transition state 1 of the Si(NHSiH3)F2-NHSiH3 + H2PO4⁻ reaction in water (Si-N cleavage, silicon nitride cluster model), 3 further explicit waters, etchant at 1 mol/L, associative path; at this point: Si-O forms
functional: B3LYP-D4/C-PCM
Si-N distance (bond to the leaving group): 1.731 Å
magnitude of the imaginary frequency: 108 cm-1
Si-O distance (forming bond): 2.403 Å
angle between the forming bond and the bond to the leaving group: 88 degrees

fourth transition state for breaking the Si-N bond of SiF3-NHSiF3 by HF in water, with SiF3-NHSiF3 as a cluster model of silicon nitride, 3 further explicit waters, etchant at 1 mol/L, associative path; at this point: Si-N breaks and H transfer
functional: B3LYP-D4/C-PCM
Si-N distance (bond to the leaving group): 3.050 Å
magnitude of the imaginary frequency: 55 cm-1